Simulation summary

crystal  symmetry  theory  remark  result
orthorhombic Ag2HgSnTe2S2  Fmm2, orthorhombic  r²SCAN+rVV10  has imaginary modes; may be too low, without LO-TO splitting  frequency of the highest phonon mode 313 cm^-1
Al10Ge2O19  Cmc21  DFT (r2SCAN)  -  C11 334 GPa; C12 103 GPa; C13 142 GPa; C22 233 GPa; C23 83.6 GPa; C33 238 GPa
trigonal MgZrTeO6  P-31c, trigonal  DFT (r2SCAN)  -  rms displacement of O along c at 298 K 0.081 angstrom; root-mean-square displacement of oxygen perpendicular to the c axis at 298 K 0.079 angstrom
cubic K2Sn2O3  I2_13, cubic  DFT (r2SCAN)  -  ΔE_f -1.59 eV per atom
tetragonal Ag2WS4  P-42m, tetragonal  r²SCAN+rVV10 and r²SCAN  -  wavenumber of the most intense infrared band 421 cm^-1; maximum IR mode intensity 396 km/mol; sum of infrared (IR) band intensities 554 km/mol; ω_LO,max 433 cm^-1
orthorhombic La3B2N4  Immm, orthorhombic  DFT (r2SCAN)  without LO-TO splitting  maximum zone-center phonon frequency (no LO-TO splitting) 1053 cm^-1
orthorhombic CaCuMg14O16  Pmmm, orthorhombic  DFT (r2SCAN)  -  u_rms(Ca) along a at 298 K 0.052 angstrom; rms displacement u_rms of Ca along [010] at T = 298 K 0.062 angstrom; rms displacement of Ca along c at 298 K 0.060 angstrom; u_rms(Cu) along a at 298 K 0.067 angstrom; rms displacement u_rms of Cu along [010] at T = 298 K 0.054 angstrom; rms displacement of Cu along c at 298 K 0.072 angstrom
Sr2Pd2Al  Fdd2  DFT (r2SCAN)  -  linear strain along a (%) per 1% increase in volume 0.38; relative change in lattice constant b (%) for a volume expansion of 1% 0.22; % change in c per 1% change in cell volume 0.40